## Ca2Ir (space group Fm-3m)
r2SCAN+rVV10 results
magnetic moment: 0.00 μB per atom